crystal	system	functional	remark	result
α-cristobalite SiO2(101) with 4.9 single silanols per nm²	band of the Si-O stretch of O bonded to Hf and Si (mixed with the antisymmetric Hf-O stretch of O bonded to Hf and Si; the lower in wavenumber of 2 such; one mode per cell) at the reacting site after the step Hf-O-H* + SiCl4 → Hf-O-SiCl3* + HCl (earlier: HfCl4 binds at O-H and loses Cl as HCl, then H2O replaces the grafted group's Cl with OH, releasing HCl (three times)), 1.6 nm² cell	GGA-PBEsol	the product may have lower forms	average interatomic distance in the bonds that stretch 1.612 Å
AsH₃ + chlorinated monoclinic HfO₂(1̄11) system with 2.3 terminal and 6.9 bridging Cl per nm²	coverage 0.76 per nm², intact	rev-vdW-DF2//r2SCAN+rVV10	not checked against measurements	adsorbate binding energy E_b (more negative = stronger binding) -0.20 eV